Calculated properties

Ac2SeS2 (P-3m1) by DFT-HSE06 => calculated band-gap energy 3.24 eV
PbICl (F-43m) by DFT-HSE06 => calculated band-gap energy 3.24 eV
Fe2Se3 (Cmc2_1) by DFT-r2SCAN => calculated band-gap energy 0.54 eV
VRbO2 (I-42d) by DFT-PBE => calculated band-gap energy 0.00 eV
W2TlNaO8 (I-4) by DFT-HSE06 => calculated band-gap energy 2.43 eV
Ti2BiNaO6 (P4mm) by DFT-HSE06 => calculated band-gap energy 3.84 eV; vs lab value: Na0.5Bi0.5TiO3 (alloy, R3c): optical gap = 3.03 eV (ceramic, UV-visible)
SrBa2Si3O9 (P-1) by DFT-r2SCAN => calculated band-gap energy 5.19 eV
monoclinic MoMnSr2O6 by r2SCAN+U => calculated band-gap energy 1.34 eV
rock-salt LiBr (Fm-3m) by r2SCAN0 => calculated band-gap energy 7.47 eV; vs lab value: band gap = 7.6 eV (rock salt, mostly low-temperature values)
SnNa2TeO6 (P-31c) by DFT-r2SCAN => calculated band-gap energy 3.21 eV
Sn2Pd2Eu (P4/nmm) by DFT-r2SCAN => calculated band-gap energy 0.00 eV
SnBa4SbI (Imma) by DFT-HSE06 => calculated band-gap energy 0.43 eV